Computed values

formula  symmetry  case  theory  remark  result
Ti3CrN4  Pmmm  neutral H interstitial, 32-atom cell  PBEsol  doubtful  net spin moment of the cell 7.811 μB
ZrNbMn2  Fm-3m  tantalum-for-niobium substitution, site fraction 1/8  BEEF-vdW  doubtful  net spin moment of the cell 3.517 μB
LuBi2O4At  P4/mmm  Pb substituting for Bi, 1 in 8  DD-r²SCANH  doubtful  net spin moment of the cell 0.000 μB; largest spin moment on one atom 0.000 μB
PbN3Cl  P21/m  S substituting for Cl, 1 in 6  optB88-vdW  doubtful: the moment doesn't fit the electron count, so bands are partly filled on this k-mesh  net spin moment of the cell 0.687 μB; largest spin moment on one atom 0.151 μB
Ba2Mg2Sb3  P-1  neutral magnesium vacancy (site 1 of 2), 28-atom host supercell  LDA  doubtful: the moment doesn't fit the electron count, so bands are partly filled on this k-mesh  net spin moment of the cell 0.847 μB; largest spin moment on one atom 0.249 μB
RhAsS  Pca21  nickel-for-rhodium substitution, site fraction 1/8  PBEsol  doubtful: the moment doesn't fit the electron count, so bands are partly filled on this k-mesh  net spin moment of the cell 0.627 μB; largest spin moment on one atom 0.231 μB
AgGeAsO5  C2/c  neutral As vacancy, 32-atom cell  TM  doubtful: the moment doesn't fit the electron count, so bands are partly filled on this k-mesh  net spin moment of the cell 1.988 μB; largest spin moment on one atom 0.409 μB
Hf2ZrNi4Sb4  I-42m  cobalt-for-nickel substitution, site fraction 1/16  MS1  -  net spin moment of the cell 1 μB; largest spin moment on one atom 1.023 μB
In3Ga2AlP6  Pm  neutral indium vacancy (site 3 of 3), 24-atom host supercell  PBEsol  doubtful: the moment doesn't fit the electron count, so bands are partly filled on this k-mesh  net spin moment of the cell 0.843 μB; largest spin moment on one atom 0.162 μB
Cd2SnSe4  I-4  Cr substituting for Sn, 1 in 5  PBEsol  -  net spin moment of the cell 2 μB; largest spin moment on one atom 1.942 μB
Ba4Sr2O5N  P1  middle impurity pair  PBEsol  -  net spin moment of the cell 2 μB; largest spin moment on one atom 0.823 μB
RbScO2  I-42d  titanium-for-scandium substitution, site fraction 1/8  r²SCAN+rVV10  -  net spin moment of the cell 1 μB; largest spin moment on one atom 0.523 μB
Ca2SnS4  Pbam  neutral calcium vacancy, 28-atom host supercell  PBEsol  doubtful: the moment doesn't fit the electron count, so bands are partly filled on this k-mesh  net spin moment of the cell 1.329 μB; largest spin moment on one atom 0.147 μB
Ba2PbB6O12  R-3  rubidium-for-barium substitution, site fraction 1/4  r²SCAN  -  net spin moment of the cell 1 μB; largest spin moment on one atom 0.218 μB
zinc-blende InAs  -  titanium-for-indium substitution, site fraction 1/16  LDA  -  net spin moment of the cell 0.926 μB; largest spin moment on one atom 0.907 μB
ordered Hf0.25Zr0.5Ti0.25O2  C2/m  fluorine-for-oxygen substitution (next to 1 Hf and 2 Zr), site fraction 1/24  r²SCAN  doubtful  net spin moment of the cell 1 μB; largest spin moment on one atom 0.697 μB